## Y2MgIrO6 in P21/c
DFT-r2SCAN results
root-mean-square displacement of Y along one axis at 0 K: 0.036 angstrom
root-mean-square displacement of Mg along one axis at 0 K: 0.047 angstrom
root-mean-square displacement of Ir along one axis at 0 K: 0.025 angstrom
root-mean-square displacement of O along one axis at 0 K: 0.055 angstrom

## NaIO3 in Pnma
DFT-r2SCAN results
root-mean-square displacement of Na along one axis at 0 K: 0.066 angstrom
root-mean-square displacement of I along one axis at 0 K: 0.039 angstrom
root-mean-square displacement of O along one axis at 0 K: 0.067 angstrom

## Ti3Si2 in P4/mbm
DFT-r2SCAN results
root-mean-square displacement of Ti along one axis at 0 K: 0.040 angstrom
root-mean-square displacement of Si along one axis at 0 K: 0.045 angstrom

## BBrMg₂N₂ in #15
DFT-r2SCAN results
root-mean-square displacement of Mg along one axis at 0 K: 0.058 angstrom
root-mean-square displacement of B along one axis at 0 K: 0.059 angstrom
root-mean-square displacement of N along one axis at 0 K: 0.057 angstrom
root-mean-square displacement of Br along one axis at 0 K: 0.050 angstrom

## Br₆Mn₁₅O₂₀ in #225
r²SCAN+U results
root-mean-square displacement of Mn along one axis at 0 K: 0.039 angstrom
root-mean-square displacement of O along one axis at 0 K: 0.054 angstrom
root-mean-square displacement of Br along one axis at 0 K: 0.045 angstrom

## PPrS in #62
DFT-r2SCAN results
root-mean-square displacement of Pr along one axis at 0 K: 0.034 angstrom
root-mean-square displacement of P along one axis at 0 K: 0.051 angstrom
root-mean-square displacement of S along one axis at 0 K: 0.049 angstrom

## As₃ClO₁₂Sr₅ apatite
DFT-r2SCAN results
root-mean-square displacement of Sr along one axis at 0 K: 0.042 angstrom
root-mean-square displacement of As along one axis at 0 K: 0.037 angstrom
root-mean-square displacement of O along one axis at 0 K: 0.065 angstrom
root-mean-square displacement of Cl along one axis at 0 K: 0.062 angstrom

## GaRuO4 in P21/c
DFT-r2SCAN results
root-mean-square displacement of Ga along one axis at 0 K: 0.037 angstrom
root-mean-square displacement of Ru along one axis at 0 K: 0.029 angstrom
root-mean-square displacement of O along one axis at 0 K: 0.052 angstrom

## Ba4TeSe3 in Pmmm
r²SCAN+rVV10 results
root-mean-square displacement of Ba along one axis at 0 K: 0.041 angstrom
root-mean-square displacement of Te along one axis at 0 K: 0.041 angstrom
root-mean-square displacement of Se along one axis at 0 K: 0.048 angstrom

## F₆MgMn in #148
r²SCAN+U results
root-mean-square displacement of Mg along one axis at 0 K: 0.051 angstrom
root-mean-square displacement of Mn along one axis at 0 K: 0.037 angstrom
root-mean-square displacement of F along one axis at 0 K: 0.062 angstrom

## double perovskite Ca₂GaNbO₆
DFT-r2SCAN results
root-mean-square displacement of Ca along one axis at 0 K: 0.048 angstrom
root-mean-square displacement of Ga along one axis at 0 K: 0.035 angstrom
root-mean-square displacement of Nb along one axis at 0 K: 0.031 angstrom
root-mean-square displacement of O along one axis at 0 K: 0.056 angstrom

## O₂SScY in #99
DFT-r2SCAN results
root-mean-square displacement of Y along one axis at 0 K: 0.037 angstrom
root-mean-square displacement of Sc along one axis at 0 K: 0.040 angstrom
root-mean-square displacement of O along one axis at 0 K: 0.054 angstrom
root-mean-square displacement of S along one axis at 0 K: 0.055 angstrom

## CsYbS2 in R-3m
r²SCAN+rVV10 results
root-mean-square displacement of Cs along one axis at 0 K: 0.046 angstrom
root-mean-square displacement of Yb along one axis at 0 K: 0.034 angstrom
root-mean-square displacement of S along one axis at 0 K: 0.052 angstrom

## B₆Ni₂₀Sc₃ in #225
DFT-r2SCAN results
root-mean-square displacement of Sc along one axis at 0 K: 0.042 angstrom
root-mean-square displacement of Ni along one axis at 0 K: 0.039 angstrom
root-mean-square displacement of B along one axis at 0 K: 0.059 angstrom

## PbTa4O11 in R32
DFT-r2SCAN results
root-mean-square displacement of Pb along one axis at 0 K: 0.037 angstrom
root-mean-square displacement of Ta along one axis at 0 K: 0.028 angstrom
root-mean-square displacement of O along one axis at 0 K: 0.055 angstrom

## GeS₄Zn₂ in #121
DFT-r2SCAN results
root-mean-square displacement of Zn along one axis at 0 K: 0.048 angstrom
root-mean-square displacement of Ge along one axis at 0 K: 0.041 angstrom
root-mean-square displacement of S along one axis at 0 K: 0.052 angstrom

## Bi₂ClO₄Tm in #123
DFT-r2SCAN results
root-mean-square displacement of Tm along one axis at 0 K: 0.031 angstrom
root-mean-square displacement of Bi along one axis at 0 K: 0.029 angstrom
root-mean-square displacement of O along one axis at 0 K: 0.055 angstrom
root-mean-square displacement of Cl along one axis at 0 K: 0.064 angstrom

## Ra₃S₅Ti in #140
r²SCAN+rVV10 results
root-mean-square displacement of Ra along one axis at 0 K: 0.036 angstrom
root-mean-square displacement of Ti along one axis at 0 K: 0.042 angstrom
root-mean-square displacement of S along one axis at 0 K: 0.060 angstrom

## Al₄BaBi₂O₁₂ in #87
DFT-r2SCAN results
root-mean-square displacement of Ba along one axis at 0 K: 0.041 angstrom
root-mean-square displacement of Bi along one axis at 0 K: 0.026 angstrom
root-mean-square displacement of Al along one axis at 0 K: 0.043 angstrom
root-mean-square displacement of O along one axis at 0 K: 0.052 angstrom

## CaO₄Ru in #141
DFT-r2SCAN results
root-mean-square displacement of Ca along one axis at 0 K: 0.051 angstrom
root-mean-square displacement of Ru along one axis at 0 K: 0.038 angstrom
root-mean-square displacement of O along one axis at 0 K: 0.070 angstrom

## hexagonal Si₂W
DFT-r2SCAN results
root-mean-square displacement of W along one axis at 0 K: 0.025 angstrom
root-mean-square displacement of Si along one axis at 0 K: 0.044 angstrom

## Ga₂Nb₃ in #127
DFT-r2SCAN results
root-mean-square displacement of Nb along one axis at 0 K: 0.034 angstrom
root-mean-square displacement of Ga along one axis at 0 K: 0.036 angstrom

## NaMnSi2O6 in C2/c
r²SCAN+U results
root-mean-square displacement of Na along one axis at 0 K: 0.063 angstrom
root-mean-square displacement of Mn along one axis at 0 K: 0.037 angstrom
root-mean-square displacement of Si along one axis at 0 K: 0.040 angstrom
root-mean-square displacement of O along one axis at 0 K: 0.055 angstrom

## orthorhombic CaCl2 in Pnnm
r²SCAN+rVV10 results
root-mean-square displacement of Ca along one axis at 0 K: 0.056 angstrom
root-mean-square displacement of Cl along one axis at 0 K: 0.066 angstrom

## CaIrO₆Pt in #163
DFT-r2SCAN results
root-mean-square displacement of Ca along one axis at 0 K: 0.048 angstrom
root-mean-square displacement of Pt along one axis at 0 K: 0.027 angstrom
root-mean-square displacement of Ir along one axis at 0 K: 0.027 angstrom
root-mean-square displacement of O along one axis at 0 K: 0.054 angstrom

## As₄Ca₃Si₂ in #15
DFT-r2SCAN results
root-mean-square displacement of Ca along one axis at 0 K: 0.054 angstrom
root-mean-square displacement of Si along one axis at 0 K: 0.049 angstrom
root-mean-square displacement of As along one axis at 0 K: 0.043 angstrom

## Li2CdGeS4 in Pmn21
DFT-r2SCAN results
root-mean-square displacement of Li along one axis at 0 K: 0.092 angstrom
root-mean-square displacement of Cd along one axis at 0 K: 0.047 angstrom
root-mean-square displacement of Ge along one axis at 0 K: 0.042 angstrom
root-mean-square displacement of S along one axis at 0 K: 0.055 angstrom

## Ca5P8 in C2/m
DFT-r2SCAN results
root-mean-square displacement of Ca along one axis at 0 K: 0.053 angstrom
root-mean-square displacement of P along one axis at 0 K: 0.050 angstrom

## HoNiBi in F-43m
DFT-r2SCAN results
root-mean-square displacement of Ho along one axis at 0 K: 0.032 angstrom
root-mean-square displacement of Ni along one axis at 0 K: 0.044 angstrom
root-mean-square displacement of Bi along one axis at 0 K: 0.030 angstrom

## SrHfO3 in Pnma
DFT-r2SCAN results
root-mean-square displacement of Sr along one axis at 0 K: 0.041 angstrom
root-mean-square displacement of Hf along one axis at 0 K: 0.027 angstrom
root-mean-square displacement of O along one axis at 0 K: 0.059 angstrom

## BiCaLi in #62
r²SCAN+rVV10 results
root-mean-square displacement of Li along one axis at 0 K: 0.093 angstrom
root-mean-square displacement of Ca along one axis at 0 K: 0.056 angstrom
root-mean-square displacement of Bi along one axis at 0 K: 0.036 angstrom

## B₂LaLiO₆Rb₂ in #14
DFT-r2SCAN results
root-mean-square displacement of Rb along one axis at 0 K: 0.052 angstrom
root-mean-square displacement of Li along one axis at 0 K: 0.078 angstrom
root-mean-square displacement of La along one axis at 0 K: 0.034 angstrom
root-mean-square displacement of B along one axis at 0 K: 0.056 angstrom
root-mean-square displacement of O along one axis at 0 K: 0.066 angstrom